DFT results

When MgHg2Zn2Te5 (space group R3m) (R3m chemical order, 21% hetero-pairs) is calculated with PBEsol, the E − E(R3m order, 43% unlike pairs) is 0.098 meV per atom.